r2SCAN gives YWN3 (Ama2) a powder d of 11.3 pm/V, a largest d with pump and harmonic polarised alike of 17.1 pm/V and a Miller ratio of 0.060 pm/V. HSE06+SOC predicts that conduction electrons in BaPtS2 (Cmcm) has a highest power factor over relaxation time (300 K) of 22 ×10¹⁰ W/(m K² s), a highest power factor over relaxation time (600 K) of 49 ×10¹⁰ W/(m K² s) and a highest power factor over relaxation time (900 K) of 70 ×10¹⁰ W/(m K² s). r2SCAN+U predicts that Mg2FeIrO6 (R3) has a mean on site force constant (Mg) of 165 N/m, a mean on site force constant (Fe) of 211 N/m, a mean on site force constant (Ir) of 646 N/m and a mean on site force constant (O) of 208 N/m. r2SCAN predicts that Ca3PbH2 (Cmcm) (at T = 300 K) has a median free path (heat carriers) of 35 nm, a median speed (heat carriers) of 2.1 km/s and a median lifetime (heat carriers) of 17 ps. r2SCAN+rVV10 gives Ca5Sb2Te2 (Cmce) (at 300 K) a lattice thermal conductivity of 1.1 W/(m K), an isotopically pure lattice thermal conductivity of 1.1 W/(m K), a lattice thermal conductivity in 100 nm grains of 0.86 W/(m K), a lattice thermal diffusivity of 0.84 mm²/s, an isochoric heat capacity of 1.29 MJ/(m³ K) and a heat capacity weighted anharmonic linewidth percent of frequency of 2.9. r2SCAN gives PbBiO(PO4) (P-1) (at T = 300 K) a lattice thermal conductivity of 1.3 W/(m K), an isotopically pure lattice thermal conductivity of 1.3 W/(m K), a lattice thermal conductivity in 100 nm grains of 1.1 W/(m K), a lattice thermal diffusivity of 0.66 mm²/s, an isochoric heat capacity of 2.02 MJ/(m³ K) and a heat capacity weighted anharmonic linewidth percent of frequency of 5.6. r2SCAN+rVV10 predicts that Ag2HgGeTeSe3 (Cm) has a vibrational free energy (50 K) of 19 meV/atom, a vibrational free energy (100 K) of 9 meV/atom, a vibrational free energy (200 K) of -23 meV/atom, a vibrational free energy (298 K) of -67 meV/atom, a vibrational free energy (600 K) of -245 meV/atom and a vibrational free energy (1000 K) of -541 meV/atom. r2SCAN+rVV10 predicts that B1 calcium polonide (at T = 300 K) has a cubic forces at classical thermal displacements percent of harmonic of 20, a four phonon percent of heat carrying phonons scattering of 22 and a tunnelling percent of conductivity of 0.00.